Q: What does r²SCAN+rVV10 give for the reaction MoO2Cl2 → MoO2Cl* + Cl* (dissociative adsorption) on m-HfO2(-111) (clean) (1.31 nm² surface cell)?
A: The zero-point correction to E_ads before reaction is 0.05 eV and the zero-point vibrational contribution to the energy of reaction, with the separated reactants as the zero of energy and the product as the final state is 0.04 eV.

Q: What does HSE06-D3(BJ)//r²SCAN+rVV10 give for methylsilane adsorbed on amorphous Al2O3 with 7.2 OH per nm² (1.11 nm² cell) (remark: not checked against measurements; includes a surface proton's move; one patch of a glass that a learned potential made; the slab has a lower form)?
A: The molecular E_ads, negative for exothermic adsorption is -0.63 eV.

Q: What does PBEsol on HSE06 geometries give for Si replacing Hf in Hf1 O4 Zr1 (Pc) (polar orthorhombic phase, alternating Hf/Zr (001) layers, charge state +1, S = 1/2, approximately C1 symmetry)?
A: The N↑ − N↓ summed over all Hf atoms is -0.01 electrons, the N↑ − N↓ summed over all O atoms is 1.02 electrons, the N↑ − N↓ summed over all Si atoms is 0.00 electrons and the N↑ − N↓ summed over all Zr atoms is -0.01 electrons.

Q: What does DFT (r2SCAN) give for a Si vacancy near the interface of pseudomorphic Si0.5Ge0.5 on Si(001) (7.7 Å into the Si0.5Ge0.5 from interface 1, at a site bonded to 2 Ge + 2 Si) (remark: one site in one model; shallow levels aren't counted)?
A: The most stable defect charge state with the Fermi energy at the valence-band maximum of Si0.5Ge0.5 is 0.00 e and the stable charge state at the CBM of Si0.5Ge0.5 is -2 e.

Q: What does RPBE//rev-vdW-DF2 give for the Mo(321) surface reaction step Al(CH3)3(s) + MoO2I2(s) → Al(CH3)3I(s) + MoO2I(s), with (s) denoting an adsorbed surface species (remark: this method puts whole depositions too far uphill)?
A: The ΔE of reaction with adsorbates at infinite separation is 1.06 eV.

Task: estimate the ωB97M-V//ωB97X-D3(BJ) result for the gas-phase dissociation TiClI⁺ → TiCl⁺ + I (remark: not checked against measurements).
Answer: D(0 K) 2.35 eV

Q: What does ωB97M-V//r²SCAN+rVV10 with a CCSD(T) cluster correction give for the reaction O-SiH2(NHtBu)* → O-SiH2(NH2)* + Me2C=CH2 (alkene elimination; following O-H* + SiH2(NHtBu)2 → O-SiH2(NHtBu)* + tBuNH2; the grafted Si is bonded to one O of the surface) on α-cristobalite SiO2(101) with 4.9 single silanols per nm² (1.63 nm² cell) (remark: not checked against measurements)?
A: The forward activation energy is 2.25 eV and the energy barrier of the reverse surface reaction, from adsorbed products is 1.66 eV.

Task: estimate the HSE06 ΔSCF on r²SCAN geometries result for a Ga atom (with a share of the trapped electrons; neighbours O at 1.84, 1.92 and 1.95 Å; nearest metal Zn at 2.35 Å; 2.82 Å from the defect) at interstitial H (charge -1; as a hydroxyl; nearest metals Zn at 2.3 Å, In at 2.6 Å, Ga at 2.7 Å, In at 2.8 Å and Ga at 2.8 Å) in non-crystalline In–Ga–Zn oxide with [In]:[Ga]:[Zn] = 1:1:4 (remark: not checked against measurements; a learned potential made the glass; it may ionize in a larger cell; metals trap two of the electrons, and in HSE06 such forms are almost never as stable as charge +1; without the cell's charged background, about 0.2 eV higher per unit of positive charge).
Answer: Ga 2p core-level shift (CLS) from the mean Ga binding energy in the pristine film -0.61 eV

Task: estimate the ωB97M-V//ωB97X-D3(BJ) result for the gas-phase dissociation AlH2Et → AlH2 + C2H5 (remark: not checked against measurements).
Answer: bond strength (BDE, 0 K) 3.32 eV

Q: What does DFT (r2SCAN) give for Mo1 Si2 (I4/mmm) (C11b phase, under uniaxial compressive stress along [110]) (remark: not checked against measurements; in r2SCAN an instability sets in before the peak)?
A: The compressive σ_ideal (Cauchy stress, first peak) is 94.7 GPa, the compressive ε_eng at σ_peak is 18 % and the theoretical strength as a fraction of the modulus of elasticity E is 0.211.

Task: estimate the HSE06 on r²SCAN+rVV10 geometries result for Co-substituted m-phase ZrO2 (P21/c) with a Co cation fraction of 3.12% and a compensating O-vacancy fraction of 1.56% (0 GPa, Zr31CoO63 quasirandom supercell, single configuration) (remark: not checked against measurements).
Answer: offset of the highest occupied level from that of the polar Pca2_1 phase, aligned at the anions 0.01 eV and ΔE_CBM vs polar Pca21 phase (anion alignment) 0.14 eV

Task: estimate the rev-vdW-DF2 result for the surface reaction AlHBr2_ads → AlBr2_ads + H_ads on Al3Sc(111), Al/Sc termination (remark: this method missed its lab check).
Answer: activation energy from the adsorbed reactant 0.17 eV and energy of the activated complex relative to the reactant in the gas phase -1.75 eV